Calculated properties

Crystal & Space group & Case & Method & Remark & net magnetization [Bohr magnetons per atom] & experimental value \\
\hline
Cs2Cr4O9 (cesium chromium oxide) & P4_2/m & - & PBE+U & - & 0.53 & - \\
RuCoNi intermetallic & I4mm & - & PBEsol & doubtful & 0.39 & - \\
Fe4AsP & P4mm & (001) plane strained biaxially by -1.2% & TPSS & - & 0.00 & - \\
V2SbTe & P-6m2 & in the Cr2SbTe lattice & HSE06 & - & 1.24 & - \\
CuFeC2O6 & R-3 & in the MnFeC2O6 lattice & AM05+U & - & 0.50 & - \\
Co2Ag3 & R-3m & - & PBE & - & 0.68 & - \\
Cr2MnP3 (chromium manganese phosphide) & P-3m1 & - & LDA & - & 0.00 & - \\
AgCrSeTe & R3m & +3% biaxial strain in the (0001) plane & PBE & - & 0.75 & - \\
Mn3CoNi8 intermetallic & P4/mmm & - & LDA & - & 0.94 & - \\
AlMoCo6 intermetallic & P-6m2 & - & revPBE & - & 0.62 & - \\
FeCoB2 (iron cobalt boride) & P2_1/m & uniaxial [001] strain of +1.5% & PBE & - & 0.27 & - \\
SnZrReSe6 (tin zirconium rhenium selenide) & P3m1 & - & rSCAN & - & 0.30 & - \\
VNbAs2Cl2 & P2/m & +2% biaxial strain in the (010) plane & PBEsol & - & 0.00 & - \\
TaVS5 (tantalum vanadium sulfide) & Pmm2 & - & r2SCAN & - & 0.03 & - \\
ZnFeO2 (zinc iron oxide) & P4/mmm & - & PBEsol & - & 1.01 & - \\
TiNi (titanium nickelide) & P-6m2 & in the TiCu lattice & AM05 & - & 0.00 & - \\
MgCrO2 (magnesium chromium oxide) & R-3m & - & PBEsol & not the ground state; doubtful & 0.55 & - \\
Mg3NiO4 (magnesium nickel oxide) & Pm-3m & - & HSE06 & - & 0.00 & - \\
DyY2O4Cl & P4/mmm & - & PBE & - & 0.62 & - \\
FeCoMnNi intermetallic & Pmmm & uniaxial [100] strain of -2% & PBE & - & 1.02 & unstrained FeCoMnNi (fcc, Fm-3m): saturation moment per atom 0.19 μB (as-cast, not at 0 K) \\
Ta4MnS8 & P63/mmc & - & PBE & - & 0.31 & - \\
RuCo intermetallic & Pm-3m & - & PBE & - & 0.84 & - \\
Ru2FePb & Fm-3m & - & r2SCAN & - & 1.12 & - \\
HgFeAl4S8 (mercury iron aluminum sulfide) & F-43m & - & PBEsol & - & 0.29 & - \\